Calculated properties

Calculations on the (001) surface plane of Cs2NbVO6 (cesium niobium vanadium oxide) (P2_1/m, #11) with r2SCAN+rVV10 yield a surface energy γ of 0.32 J m⁻².

With r2SCAN, we obtain for the (21-30) surface plane of intermetallic Li4PtIn (P6/mmm, #191) a surface energy γ of 0.76 J m⁻².

Calculations on the (110) surface of fluorite-type LuH2 (Fm-3m) with PBE yield a surface energy γ of 1.24 J m⁻².

Calculations on the (0001) surface plane of intermetallic CaAuPb (P-6m2, #187) with r2SCAN yield a surface energy γ of 0.83 J m⁻².

Calculations on the (111) surface of RbKPt4 (F-43m) with r2SCAN+rVV10 yield a surface energy γ of 1.02 J m⁻².

With r2SCAN+rVV10, we obtain for the (110) surface plane of TaReO6 (tantalum rhenium oxide) (C2, #5) (remark: may be polar) a surface energy γ of 1.01 J m⁻².

Calculations on the (001) surface of PtGeP (Pbca) (another cut) with r2SCAN+rVV10 yield a surface energy γ of 1.36 J m⁻².

Calculations on the (101) surface plane of intermetallic SrGa4 (I4/mmm, #139) with r2SCAN yield a surface energy γ of 0.87 J m⁻².

Calculations on the (10-10) surface plane of intermetallic CeZrRe4 (P-3m1, #164) with PBE yield a surface energy γ of 2.24 J m⁻².

Calculations on the (0001) surface plane of Cd2HgBr4Cl2 (R-3m, #166) with r2SCAN+rVV10 yield a surface energy γ of 0.10 J m⁻².

Calculations on the (100) surface plane of intermetallic LiLa2Rh2 (P4/mbm, #127) with r2SCAN yield a surface energy γ of 0.64 J m⁻².

With r2SCAN+rVV10, we obtain for the (311) surface of VP (Fm-3m) (remark: perhaps lowered by a distortion) a surface energy γ of 1.31 J m⁻².

With r2SCAN+rVV10, we obtain for the (0001) surface plane of CsSb4O6Cl (P6/mmm, #191) (another cut) (remark: may be polar) a surface energy γ of 0.54 J m⁻².

With r2SCAN, we obtain for the (331) surface plane of rock-salt vanadium monohydride (Fm-3m, #225) a surface energy γ of 2.07 J m⁻².

With r2SCAN, we obtain for the (0001) surface plane of Ca2Pd3Ge (calcium palladium germanide) (R-3m, #166) a surface energy γ of 1.00 J m⁻².

With r2SCAN, we obtain for the (21-31) surface plane of Pt3P2 (platinum phosphide) (R-3m, #166) a surface energy γ of 0.72 J m⁻².